Calculated properties

TASK predicts that the Se_N substitutional at a three-Ga-backed N dangling-bond site near a SiO2/polar-face GaN interface (1.0 Å inside GaN from interface 2, SiO2/GaN on the (000-1) N face) (remark: one site in one model; one charge is only metastable; the same calculation in HSE06 missed its lab check) has an E(+1/0) − E_V, with E_V of GaN of -0.25 eV.
r2SCAN meta-GGA predicts that an O atom (bonded to 3 In and 1 Ga; 3.22 Å from the defect) at an O vacancy (charge +2; the missing O was bonded to 1 In, 1 Ga and 1 Zn; nearest metals In at 2.1 Å, Zn at 2.3 Å, Ga at 2.6 Å, Ga at 3.7 Å and Ga at 3.9 Å) in amorphous mixed oxide of indium, gallium and zinc in the atomic proportions 1:2:1 (remark: such values missed their lab check; a learned potential made the glass) has a C_Q(¹⁷O) of -3.44 MHz and an asymmetry η_Q of the quadrupole coupling tensor of 0.35.
DD-PBE0 on HSE06 geometries predicts that the N_i–Sc_Ga pair in GaN (charge 0, spin 1/2, about C1 symmetry, nucleus: Sc with 5 N at 2.01 to 2.16 Å, part of the defect, 2.01 Å from the atom with the most spin) (remark: not checked against measurements) has an e²qQ/h of ⁴⁵Sc of 23.1 MHz.
r²SCAN+rVV10//rev-vdW-DF2 gives the dissociation of adsorbed O2 into 2 O adatoms on Ru(0001) with CO preadsorbed at 9.8 nm⁻² (slab cell with a surface area of 1.02 nm²) (remark: the same calculation in rev-vdW-DF2 missed its lab check on clean surfaces' barriers) an E_TS − E_IS, with the adsorbed reactant as initial state of 0.15 eV and a reverse activation energy relative to the separately adsorbed products of 3.59 eV.
optB88-vdW//rev-vdW-DF2 gives the reaction Co(Me-amd)2(g) + 7/4 SiH(CH3)3(g) → Co(s) + 7/4 Si(CH3)3(N(C(CH3)(NCH3))(CH3))(g) + 1/4 N2(g) + CH4(g) (Me-amd: N,N'-dimethylacetamidinate) (remark: this method missed its lab check, putting depositions too far uphill) a reaction energy from total electronic energies of -2.73 eV, a reaction free energy at 200 °C with each gas at 1 bar of -2.60 eV, a reaction free energy at 300 °C with each gas at 1 bar of -2.60 eV and a reaction free energy at 400 °C with each gas at 1 bar of -2.60 eV.
DD-r²SCAN predicts that the Au_C defect in diamond (C) (spin magnetic moments of 2 and 3 μB in charge states +1 and 0, respectively) (remark: the spin is unsure; such values missed their lab check) has a Franck–Condon energy E_FC in final charge state +1, from the ground-state geometry of initial charge state 0 of 0.18 eV, a Huang-Rhys parameter for charge state +1, from the relaxed geometry of charge state 0 of 5.0, an effective phonon energy at charge +1, +1/0 configuration coordinate of 35 meV, a Franck–Condon energy E_FC in final charge state 0, from the ground-state geometry of initial charge state +1 of 0.17 eV, a Huang-Rhys parameter for charge state 0, from the relaxed geometry of charge state +1 of 4.9 and an effective phonon energy at charge 0, +1/0 configuration coordinate of 34 meV.
HSE06 hybrid DFT gives H-decorated N_Si near the interface of SiO2 on Si(001), interface model 2 (a-SiO2 side of interface 1, d = 0.8 Å) (remark: one site in one model; this method missed its lab check) a Fermi-contact term A_iso for N-14, atom of highest spin density, q = -1 of 25.6 MHz.
HSE06-D3(BJ)//r²SCAN+rVV10 gives the ligand transfer F* + In(CH3)3 → CH3* + InF(CH3)2, which hands CH3 to a top Zr atom (originally bonded to 5 F and 3 O) on surface-fluorinated monoclinic ZrO2(-111) (F coverage: 18.0 atoms/nm²) (1.33 nm² slab cell) (remark: not checked against measurements; the starting site has a lower form; the surface is metastable, as it has a lower form) a most strongly bound state energy found, relative to the isolated reactants of -1.58 eV and a ΔE_r from the lowest-energy bound state found to the separated products of 2.54 eV.
a mean-field microkinetic model on RPBE//rev-vdW-DF2 (worse than guessing on published processes) predicts that thermal ALD of CuAl on Al/Cu-terminated η2-CuAl(001) (axes b < c < a) from [Cu(Me-amd)]2, then AlI3, then H2 (doses: 10 Pa for 2 s then 100 Pa for 10 s then 100 Pa for 10 s, with 5 s purges, Me-amd: N,N'-dimethylacetamidinate) (remark: this model missed its lab check; growth from the precursor alone may be false; the precursor already loosens a ligand as it lands; the model has no sink for the precursor's carbon, so any that stays limits growth; no growth of CuAl, with solid AlN favoured; that may be false, as this functional puts deposition too far uphill; not yet steady) has a net per-cycle Al growth at 100 °C of 0.00 atoms/nm² and a net per-cycle Cu growth at 100 °C of 0.0065 atoms/nm².
r2SCAN meta-GGA predicts that undissociated screw dislocation with interstitial Cu at its core, in CdTe [F-43m] (Burgers vector 1/2⟨110⟩, line along ⟨110⟩, core structure: shuffle set, in the middle of a six-membered ring, one defect per 18.5 Å of line) has a d_NN(Cu) at the dislocation core, q = +1 of 2.45 Å, a Löwdin atomic charge of Cu at the dislocation core (defect charge state +1) of 0.41 e, a distance of the lowest-energy site from the dislocation core centre, charge state +1 of 3.6 Å and an excess Voronoi cell volume in the defect-free core at its preferred segregation site (charge state +1) of -1.3 %.
DD-r²SCAN predicts that the Cr_i–Au_Si pair in Si (spin magnetic moments of 2 and 3 μB in charge states +1 and 0, respectively) (remark: may be a broken-symmetry spin state; such values missed their lab check) has a full width at half maximum of the emission band at 0 K for electron capture at charge +1 of 0.11 eV and an emission linewidth at 0 K for hole capture by the 0 charge state of 0.10 eV.
RPBE gives Cu substituting for Ti at the Σ13 (510)[001] symmetric tilt grain boundary in rock-salt TiN (one solute atom per 0.91 nm²) (remark: not checked against measurements) a Rice-Wang embrittlement energy per solute atom, signed negative for embrittlers and positive for cohesion enhancers, solute not redistributed after cleavage of 0.27 eV.
r²SCAN+rVV10 gives the etch step CHF3(g) → CHF2 (on 1 O and 1 Ti) + F (on 1 Ti) (CHF3 breaking its C-F bond) on adsorbate-free, TiO2-terminated (001) slab of tetragonal SrTiO3 (1.21 nm² slab cell) (remark: not checked against measurements) a pre-reaction adsorption energy, negative for a bound state of -0.64 eV and a ΔE from the separated reactants to the product of -2.37 eV.
r²SCAN+rVV10 predicts that the reaction AsH3(g) → AsH2* + H* (dissociative adsorption; AsH2 goes to the Ga atom and H to the As atom) at two bonded surface atoms (bare Ga and bare As) on clean GaAs(111)A-2×2 (1.66 nm² cell) (remark: not checked against measurements) has an adsorption energy prior to reaction, negative for binding of -0.42 eV and a ΔE_rxn from the separated reactants to the product of -0.51 eV.
PBEsol on r²SCAN+rVV10 geometries predicts that a free-standing (-111) film of 6 cation layers cut from monoclinic (P21/c) Hf0.5Zr0.5O2 (Hf and Zr in alternate planes, bare, doped with 1 Zn for Hf and 1 O vacancy per 44 Å² cell, dopants in the outermost cation layer) (remark: not checked against measurements) has a solution energy for uptake of wurtzite ZnO and release of monoclinic HfO2 of 0.365 eV per Zn and a doping-induced change in the vacuum level difference (dopant-side surface minus opposite surface) of 0.10 eV.
HSE06 hybrid DFT gives Si on Ga's site with added H near the interface of Al2O3 on GaN(0001) (6.1 Å inside GaN from interface 1, Al2O3/GaN on the (0001) Ga face) (remark: one site in one model; one charge is only metastable; the passivant doesn't stay bonded at the defect; this method missed its lab check) an E(+2/+1) − E_V, with E_V of GaN of 3.46 eV.
ωB97M-V/C-PCM//B3LYP-D4 predicts that the reaction in which HF2⁻, accompanied by NH4⁺, splits the Si–N bond of the silicon nitride model fragment Si(NHSiH3)(NH2)2-NHSiH3 in an aqueous medium (3 additional explicit water molecules, 1 M preassociated etchant, associative pathway) (remark: this method missed its lab check) has a relative Gibbs energy of intermediate 3 (adduct, 25 °C, separated reactants = 0) of -43.0 kJ mol⁻¹, a G(INT4, adduct) − G(separated reactants) at 25 °C of -2.7 kJ mol⁻¹, a G_rel (TS5, H transfer, 25 °C, zero at separated reactants) of 0.4 kJ mol⁻¹, a free energy of intermediate 5 (adduct) at 25 °C with respect to the separated reactants of -3.4 kJ mol⁻¹, a ΔG(TS6, Si–N cleavage) vs. separated reactants at 25 °C of 1.7 kJ mol⁻¹ and a relative free energy of the product complex (PC) at 25 °C, with the sum of the isolated reactants set to zero of -51.9 kJ mol⁻¹.
LAK on r²SCAN geometries predicts that a Ga atom (neighbours O at 1.83, 1.84 and 1.85 Å; H at 1.62 Å; nearest metal Ga at 3.08 Å; 1.62 Å from the defect) at an O vacancy with one H 3.1 Å away (charge -1; as H on metal; the missing O was bonded to 2 Ga and 1 Zn; the metals nearest to the vacant site are In at 1.8 Å, Zn at 2.1 Å, Ga at 2.7 Å, In at 3.0 Å and Ga at 3.1 Å) in amorphous mixed oxide of indium, gallium and zinc in the atomic proportions 1:1:2 (remark: such values missed their lab check; a learned potential made the glass; it may ionize in a larger cell; metals trap two of the electrons, and in HSE06 such forms are almost never as stable as charge +1) has a NQCC C_Q for Ga-71 of -13.3 MHz and an asymmetry η_Q of the quadrupole coupling tensor of 0.55.
PBEsol ΔSCF on r²SCAN+rVV10 geometries gives a C atom (bonded to 2 H, C and Al) of intact adsorbed AlEt3 on TaN(100) (cubic, clean, distorted) (adsorbed at an areal density of 0.65/nm²) (remark: its lab check passed, but had no case like this; the thin slab distorts; the surface is metastable, as it has a lower form; the slab is probably too thin, so it may be 0.4 eV off; the hole is probably overscreened in this small cell) a C 1s binding energy (referenced to the Fermi level, calibrated to one measured line) of 284.49 eV.
r²SCAN on PBEsol geometries predicts that non-crystalline Ru35W65 (prepared by the melt-quenching technique) (remark: one sample is partly crystalline; a learned potential made the glass) has a g(E_F) of 0.74 states/(eV atom).
HSE06 on r²SCAN geometries gives an O atom (bonded to 2 In and 1 Ga at 1.87 to 2.16 Å) in a-In-Ga-O (cation ratio In:Ga = 2:1) (non-defective cell, melt-quench realization 4) (remark: such values missed their lab check; a learned potential made the glass) a C_Q(¹⁷O) of 2.29 MHz.
r²SCAN+rVV10 predicts that the reaction O-SiH2(NHtBu)* + O → O-SiH(NHtBu)* + OH (hydrogen abstraction by a radical; following O-H* + SiH2(NHtBu)2 → O-SiH2(NHtBu)* + tBuNH2; the grafted Si is bonded to one O of the surface) on α-cristobalite SiO2(101) with 4.9 single silanols per nm² (1.63 nm² cell) (remark: not checked against measurements; no saddle was found) has an activation barrier from the start of the path of 0.00 eV and an overall energy barrier including desorption (largest rise from any state to a subsequent one) of 0.22 eV.
r²SCAN+rVV10 predicts that a free-standing La2O3 (0001) thin film of 4 cation layers (hexagonal, P-3m1) (indexed on a 3.9 × 3.9 × 6.1 Å cell, 2×2 supercell, 3 O per face replaced by NH, per 53 Å² cell) (remark: not checked against measurements; sensitive to the arrangement of H; the k-mesh can miss a band edge) has an EA (bulk band edge, mean of both faces) of 1.21 eV.
optB86b-vdW on r²SCAN geometries gives Mg impurity in HfC [Fm-3m] (element-rich limits at μ_i = μ_i(pure element) or where a vacancy formation energy reaches zero, other compounds neglected) (remark: the same calculation in r2SCAN missed its lab check; this route is in doubt) a Hf-rich equilibrium activation enthalpy of diffusion via V_Hf, with its most stable site as the zero of energy of 11.73 eV and an activation energy for Hf-vacancy-mediated diffusion at equilibrium under C-rich conditions, referenced to the most stable site of 10.31 eV.
optB86b-vdW gives 4-layer GaS with AbbA CaaC AccA CaaC stacking (stacking sequence read from the bottom up, capital letters denote anions) (remark: not checked against measurements) a change in average atomic-site electrostatic potential from layer 1 to layer 2 (numbered from the bottom up) of 22.2 mV, a change in average atomic-site electrostatic potential from layer 2 to layer 3 (numbered from the bottom up) of -0.3 mV and a change in average atomic-site electrostatic potential from layer 3 to layer 4 (numbered from the bottom up) of -7.5 mV.
HSE06 hybrid DFT gives interstitial oxygen near the interface between amorphous ZrO2 and the underlying amorphous Al2O3 (2.6 Å from interface 2 in a-Al2O3, coordinated by 2 Al and 1 O in the +2 charge state and by 3 Al in the -2 charge state) (remark: one site in one model) a net spin moment, q = +1 of 1 μ_B, a shortest bond distance from the O atom, to a neighboring O, charge state +1 of 1.351 Å, an intrinsic atomic orbital (IAO) partial charge of O in charge state +1 of -0.39 e and a Hirshfeld spin population of the most spin-polarized atom, O, charge state +1 of 0.58 μ_B.
HISS gives the V_O–In_Zn pair in ZnO (spin magnetic moments of 1 and 0 μB in charge states +2 and +1, respectively) (remark: one charge is never the lowest (negative U); the pair isn't bound at some charges; this method missed its lab check) a transition level ε(2+/+) measured from the VBM of 1.09 eV and a transition level ε(2+/+) measured down from the CBM of 2.37 eV.
HSE06 hybrid DFT predicts that the H_i–O_N pair in c-BN (charge +1, spin 1/2, about C3v symmetry, nucleus: H with 1 O at 1.14 Å and 1 B at 1.22 Å, part of the defect and with the most spin) (remark: this charge is never the stable one) has an eigenvalue of A(¹H) closest to zero of 378 MHz, a median-magnitude eigenvalue of A(¹H) of 378 MHz and a ¹H HFC A_zz (principal value of largest magnitude) of 537 MHz.
PBEsol on r²SCAN geometries gives Li diffusion by exchange with a vacancy in ZrB2 [P6/mmm] (substituting for Zr, as a complex with a vacant Zr site) (remark: the same calculation in r2SCAN missed its lab check; may not be converged with the cell's size; a lower, disordered structure isn't counted) a diffusion activation energy at constant vacancy concentration of 5.06 eV.
HSE06 hybrid DFT predicts that the V_Ge–As_Ge pair in Ge (spin magnetic moments of 0 and 1 μB in charge states -1 and -2, respectively) (remark: the spin is unsure; depends on the cell's size) has a mass-weighted lattice relaxation ΔQ between the -1 and -2 charge states of 2.64 amu^½ Å and a maximum ionic displacement between the -1 and -2 charge states of 0.12 Å.
harmonic transition-state theory on RPBE//rev-vdW-DF2 predicts that Rh(acac)3(ads) + O(ads) → Rh(acac)2(ads) + CH3C(O)2CHC(CH3)O(ads) on Rh(100) (acac: acetylacetonate) (remark: the path may rise further; only an estimate, as no saddle converged) has a log10 k_fwd (s⁻¹ per site, unit coverages) at 200 °C of 1.2, a log10 k_fwd (s⁻¹ per site, unit coverages) at 300 °C of 3.3, a log10 k_fwd (s⁻¹ per site, unit coverages) at 400 °C of 4.7 and a common logarithm of the rate constant of the back reaction in s⁻¹ per site, at 300 °C and unit coverages of 4.4.
r²SCAN+rVV10 predicts that the reaction P-O + HBr → P-Br + H-O of one molecule with one P-O bond in borophosphosilicate glass (Si28B6P4O75, B:P:Si = 3:2:14) (single representative site, bond length 1.56 Å, bond angle 138° at the leaving O, nearest neighbors 4 O for the attacked P and 1 P and 1 Si for the leaving O) (remark: the glass is a bond-switching model; rough, as the saddle's unstable mode wasn't resolved) has a zero-point energy correction to the transition-state energy relative to the free gas and the empty glass of 0.10 eV.